Calculated properties

Crystal, System, Theory, Remark, "Defect diffusivity at 100 °C in charge state +1, as log10(D in cm²/s)", "Defect diffusivity at 200 °C in charge state +1, as log10(D in cm²/s)", "Defect diffusivity at 300 °C in charge state +1, as log10(D in cm²/s)", "Defect diffusivity at 400 °C in charge state +1, as log10(D in cm²/s)"
low-density a-InGaZnO4 (5.53 g/cm³) with interstitial H, 168-atom sample no. 7, HSE06 + transition-state theory with r²SCAN prefactors, "a learned potential made the glass; the activation energy is too high, to judge by measurements", -17.0, -13.7, -11.5, -10.0